gaseous PEt2⁺, cation of: diethylphosphorus by ωB97M-V//ωB97X-D3(BJ) -> ground-state 2S + 1 value 1
gaseous RuH(PF3)2⁻, anion of: hydridobis(trifluorophosphine)ruthenium by ωB97M-V//ωB97X-D3(BJ) -> ground-state 2S + 1 value 1
gaseous ZrMe, name: methylzirconium by ωB97M-V//ωB97X-D3(BJ) (remark: a ground state's spin is unsure) -> ground-state 2S + 1 value 2
gaseous Ir(hfac)⁺, cation of: (hexafluoroacetylacetonato)iridium by ωB97M-V//ωB97X-D3(BJ) -> ground-state 2S + 1 value 2